Compound; Symmetry; Functional; Result
LiV2WO6; R3; r²SCAN; "crystal density 6.35 g cm⁻³; cohesive energy Ec 6.04 eV/atom"
Ca2SbCl; R-3m, no. 166; r²SCAN+rVV10; "crystal density 3.35 g cm⁻³; E_compound − E_competing phases 129 meV per atom; cohesive energy Ec 3.87 eV/atom"